First-principles data

When glassy Si–La–O–N (31.8 at.% Si, 4.3 at.% La, 51.1 at.% O and 12.8 at.% N) is calculated with r²SCAN (remark: a learned potential made the glass), the formation energy is -2.575 eV/atom.

We ran r2SCAN+D3 on amorphous Sb24Te53.2S22.8 (remark: a learned potential made the glass) and found that its formation energy is -0.0278 eV/atom.